CaHg3 (space group P63/mmc) (cell and coordinates from the r²SCAN meta-GGA) was studied in PBEsol + Boltzmann transport with a constant mean free path (remark: the same calculation in r2SCAN missed its lab check; a component's sign depends on the scattering that is assumed), where its ordinary Hall effect (OHE) coefficient in a weak a-axis magnetic field at 295 K (negative for electrons) equals -2.72 ×10⁻¹⁰ m³/C, its normal Hall coefficient at 295 K in a weak magnetic field parallel to c (negative for n-type conduction) equals 0.618 ×10⁻¹⁰ m³/C and its ordinary R_H at 295 K (low-field limit, directional average, negative if electron-like) equals -1.61 ×10⁻¹⁰ m³/C.
A La–vacancy defect pair (La(Ga)–V(Ga)) in wurtzite gallium mononitride (space group P63mc) (in the lowest-energy configuration along its migration path) was studied in r2SCAN meta-GGA (remark: a rival form or path lies close; not checked against measurements), where its lowest eigenvalue of the elastic dipole tensor in charge state -3, with the Fermi level at the VBM (positive for lattice expansion) equals 3.8 eV, its intermediate principal component of the defect elastic dipole in charge state -3, Fermi energy at the valence-band maximum, positive for a defect that expands the host equals 26.9 eV and its maximum eigenvalue of the elastic dipole tensor P_ij for q = -3 and E_F = E_VBM (positive = expansive) equals 30.9 eV.
Within r²SCAN+rVV10, the reaction toluidine → C7H8N* + H* (by C-H scission; toluidine = p-toluidine) on clean W(110) surface (cell footprint 1.13 nm²) is found to have a C–H separation at the saddle point for the bond that breaks of 1.33 Å, a lower bound on ν_imag of the transition state of 481 cm⁻¹ and a zero-point correction to the TS energy referenced to the separated reactants of -0.19 eV.
The reaction O-H* + Ru(EtCp)2 → O-Ru(EtCp)* + EtCpH (Ru(EtCp)2 = bis(ethylcyclopentadienyl)ruthenium) at a full inhibitor layer of butyl(dimethylamino)dimethylsilane (bound by SiMe2(nBu)(NMe2) + H* → SiC6H15* + C2H7N; 2.1 per nm²), less one molecule per cell, on amorphous SiO2 with 4.1 OH per 100 Å² of surface (cell footprint 1.45 nm²) was studied in ωB97M-V//r²SCAN+rVV10 (remark: not checked against measurements; an unconfirmed saddle; one patch of a glass that a learned potential made; the slab has a lower form), where its ΔE‡ relative to the separated reactants equals 1.10 eV and its barrier height measured from the adsorbed state equals 2.34 eV.
Mo (bcc) sigma-5 (210)[001] symmetric tilt boundary containing Sn (area per solute atom of 0.89 nm²) was studied in GGA-PBEsol (remark: only its sign in r2SCAN was checked against measurements), where its Rice-Wang change in work of separation per solute atom, solute left in its as-cleaved position (negative if embrittling) equals -1.45 eV.
The band of the antisymmetric deformation of CH3 bonded to C (2 modes per cell) at the reacting site after the step EtSH → SEt* + H* (EtSH dissociates at a bond to H) on clean Cu(111) surface (cell covering 0.9 square nanometres) was studied in GGA-PBEsol (remark: not checked against measurements; the product may have lower forms), where its per-cell infrared absorption intensity for light polarized normal to the surface equals 8.6 km/mol.
Within r²SCAN+rVV10, a single Ir adatom at a B step (with a triangular microfacet), with In in every second site of its edge, of Ir(111) (remark: this method missed its lab check on barriers; the adatom is metastable, as it's lower once it enters or rearranges the surface; the added element's arrangement is assumed) is found to have an E_a for hopping on the upper terrace of 0.359 eV, a migration barrier along the step bottom, by hopping of 0.846 eV, an interlayer hopping barrier E_a, upper step edge → lower terrace of 0.986 eV, an Ehrlich–Schwöbel barrier via hopping (saddle-point energy at the step minus that on the terrace) of 0.554 eV, an exchange barrier for interlayer transport down the step, measured from the upper-edge site of 0.331 eV and a Schwoebel barrier for exchange at the step edge (descent saddle less terrace saddle) of -0.101 eV.
Within RPBE-D3//r²SCAN+rVV10, NH3/bixbyite-Y2O3(111) (clean surface) (molecular adsorption, coverage 0.52 nm⁻²) is found to have an adsorption energy E_ads (negative = exothermic) of -0.84 eV.
The band of the scissor of GeH2 bonded to two Si (one mode per cell) at the reacting site before the step H* + H* → H2(g) (with both atoms from the first of two neighbouring top atoms that aren't dimerised (SiH-H and GeH-H); each site atom also has an outer H) on hydrogen-terminated Si(001) 2×1 surface (cell covering 2.4 square nanometres) was studied in r²SCAN+rVV10 (remark: not checked against measurements; this method's intensities are noisy on Si and Ge, and weak ones by twofold or more), where its per-cell infrared absorption intensity for light polarized normal to the surface equals 4.7 km/mol.
Within PBEsol + transition-state theory with r²SCAN vibrations, the silicon monovacancy on the mixed silicon–zirconium termination of CrB-type ZrSi(001) (without surface reconstruction) (remark: the same calculation in r2SCAN missed its lab check on pure metals' adatoms; may depend on the cell's size; this ideal face wouldn't be stable in equilibrium) is found to have a log₁₀(D_∥ / cm² s⁻¹) of the defect at 300 °C, parallel to [100] of -13.0, a log10 of the surface-layer thickness–diffusivity product for mass transport (δD, cm^3 s^-1), 100 °C, along [100], at exact stoichiometry of -49.8, a log10 of the surface-layer thickness–diffusivity product for mass transport (δD, cm^3 s^-1), 300 °C, along [100], at exact stoichiometry of -35.6 and a log10 of the surface-layer thickness–diffusivity product for mass transport (δD, cm^3 s^-1), 400 °C, along [100], at exact stoichiometry of -31.7.
Within r²SCAN ΔSCF, an O atom (neighbours Zn at 1.96 Å (which has 4 O), Ga at 2.02 Å (3 O), Zn at 2.06 Å (4 O), In at 2.09 Å (6 O); 3.17 Å from the defect) at an O vacancy holding one H (charge -1; as H on metal; the missing O was bonded to 1 In, 1 Ga and 1 Zn; nearest metals Ga at 1.4 Å, In at 1.8 Å, Zn at 2.2 Å, In at 3.2 Å and Zn at 3.3 Å) in amorphous multicomponent oxide with In, Ga and Zn cations in a mole ratio of 4:2:3 (remark: not checked against measurements; a learned potential made the glass; it may ionize in a larger cell; metals trap two of the electrons, and in HSE06 such forms are almost never as stable as charge +1; without the cell's charged background, about 0.2 eV higher per unit of positive charge) is found to have an O 1s binding energy relative to the average for oxygen in the defect-free film of -0.14 eV.
a regular arsenic-arsenic bond near the interface of Al2O3 with the arsenic-terminated (001) face of GaAs (1.0 Å into the GaAs from interface 1, the upper As-terminated (001) face of GaAs against Al2O3, total charge 0, reaction: As-As + H2O → As-OH + H-As) was studied in r²SCAN+rVV10 (remark: one path at one site in one model; an end point may not be fully relaxed; not checked against measurements), where its initial-state energy on the reaction path, measured from the bare neutral site and isolated H2O equals -0.66 eV and its energy of the final state with respect to the neutral site plus free H2O equals 0.60 eV.
A Ti atom (bonded to 4 N, and to O of the surface) of intact adsorbed Ti(NMe2)4 on a-InGaZnO4 functionalized with OH at 6.9 groups/nm² (adsorbed at an areal density of 0.86/nm²) was studied in PBEsol ΔSCF on r²SCAN+rVV10 geometries (remark: its lab check passed, but had no case like this; one small patch, and a learned potential made the glass; the surface is metastable, as it has a lower form; its calibration, in a metal, may not carry over; less sure for a transition metal in a compound), where its Ti 2p3/2 BE (vs. E_vac of the adsorbate-free surface, one-point calibration to experiment) equals 460.37 eV.
Within r²SCAN-D4//ωB97X-D3(BJ), ReF5⁺ formation from gas-phase ReF6 (e⁻ + ReF6 → ReF5⁺ + F + 2e⁻) (remark: not checked against measurements) is found to have a thermodynamic threshold (T = 0 K) of 14.33 eV.
Within ωB97M-V/SMD//B3LYP-D4, the aqueous oxidation of the Si-Si bond of Si(SiH3)3-SiH3 (a cluster model of silicon) by peracetic acid (3 further explicit waters, etchant at 1 mol/L, one-step oxidation) (remark: this method missed its lab check) is found to have an overall free-energy barrier ΔG‡ (25 °C, largest climb from the reactants or any earlier minimum) of 108.0 kJ mol⁻¹, a log₁₀(k_TST/s⁻¹) per bond (25 °C, [etchant] = 1 M) of -6.1 and a per-bond log_10(k_TST/L mol⁻¹ s⁻¹) at 25 °C in the dilute limit of -6.1.
Within scalar-relativistic ωB97M-V, an isolated pair of neutral F and La atoms (lowest electronic state found, head-on collision, by centre-of-mass energy) (remark: not checked against measurements; the basis may hold a barely bound electron too tightly) is found to have a minimum approach distance at an energy of 3000 eV of 0.3268 Å.